At the rigid-ion Morse (force field) level, cubic strontium titanium tin oxide (Sr₂TiSnO₆) (Fm-3m, cubic) (at 1.5 GPa) shows a volume of 12.6 Å3/atom.
According to PBEsol, SnSiO3 (P2/c) has a computed band gap E_g of 2.26 eV.